Simulation summary

EV93 predicts that a germanium dopant on a bismuth site in barium bismuth aluminum oxide BaBi<sub>2</sub>Al<sub>2</sub>O<sub>7</sub> [R32, rhombohedral] (1-in-8 replacement) has a net spin magnetisation per cell of 1.001 μ_B and a highest spin moment of any atom of 0.307 μ_B.

DFT (PBEsol) gives a neutral Cu-on-Se antisite in Sr2Cu2SSeF2 [P4mm] (32-atom cell) (remark: doubtful) a net spin magnetisation per cell of 1 μ_B.